DFT results

Compound & Symmetry & Functional & Result \\
\hline
Sc2Au2SnSi & Pm & DFT-r2SCAN & ⟨V_Bader⟩(Sc) 11.5 Å³; ⟨V_Bader⟩(Au) 27.7 Å³; ⟨V_Bader⟩(Sn) 26.2 Å³; ⟨V_Bader⟩(Si) 21.2 Å³ \\
cubic Y-Mg-Pt-Ag compound YMgPtAg & F-43m & DFT-r2SCAN & ⟨V_Bader⟩(Y) 14.4 Å³; ⟨V_Bader⟩(Mg) 6.5 Å³; ⟨V_Bader⟩(Pt) 32.6 Å³; ⟨V_Bader⟩(Ag) 25.4 Å³ \\
tetragonal NiC4N6 & P42/mnm & DFT-r2SCAN & ⟨V_Bader⟩(Ni) 8.7 Å³; ⟨V_Bader⟩(C) 7.5 Å³; ⟨V_Bader⟩(N) 17.8 Å³ \\
orthorhombic La6Sn2Si (lanthanum tin silicide) & Amm2 & DFT-r2SCAN & ⟨V_Bader⟩(La) 28.6 Å³; ⟨V_Bader⟩(Sn) 42.1 Å³; ⟨V_Bader⟩(Si) 34.2 Å³ \\
M'-fergusonite HoTaO4 & - & DFT-r2SCAN & ⟨V_Bader⟩(Ho) 12.4 Å³; ⟨V_Bader⟩(Ta) 9.4 Å³; ⟨V_Bader⟩(O) 12.7 Å³ \\
hexagonal La-Ag-Zn compound LaAgZn3 & P63/mmc & DFT-r2SCAN & ⟨V_Bader⟩(La) 23.8 Å³; ⟨V_Bader⟩(Ag) 20.2 Å³; ⟨V_Bader⟩(Zn) 19.1 Å³ \\
rhombohedral Y-Mg-Au-Al compound YMg2Au4Al & R-3m & DFT-r2SCAN & ⟨V_Bader⟩(Y) 15.6 Å³; ⟨V_Bader⟩(Mg) 5.9 Å³; ⟨V_Bader⟩(Au) 28.9 Å³; ⟨V_Bader⟩(Al) 8.0 Å³ \\
hexagonal TiW2AlC2 (titanium tungsten aluminum carbide) & P63/mmc & DFT-r2SCAN & ⟨V_Bader⟩(Ti) 7.6 Å³; ⟨V_Bader⟩(W) 16.6 Å³; ⟨V_Bader⟩(Al) 11.1 Å³; ⟨V_Bader⟩(C) 10.3 Å³ \\
Sc3MgFe & Pmma & DFT-r2SCAN & ⟨V_Bader⟩(Sc) 16.2 Å³; ⟨V_Bader⟩(Mg) 22.1 Å³; ⟨V_Bader⟩(Fe) 32.0 Å³ \\
Ni2Rh2Zn & C2/m & DFT-r2SCAN & ⟨V_Bader⟩(Ni) 11.0 Å³; ⟨V_Bader⟩(Rh) 14.9 Å³; ⟨V_Bader⟩(Zn) 10.5 Å³ \\
La3Al2Si3 & Cmcm & DFT-r2SCAN & ⟨V_Bader⟩(La) 24.5 Å³; ⟨V_Bader⟩(Al) 14.7 Å³; ⟨V_Bader⟩(Si) 30.0 Å³ \\
monoclinic Ni-In-Sn compound NiIn3Sn & C2/m & DFT-r2SCAN & ⟨V_Bader⟩(Ni) 15.8 Å³; ⟨V_Bader⟩(In) 23.7 Å³; ⟨V_Bader⟩(Sn) 26.3 Å³ \\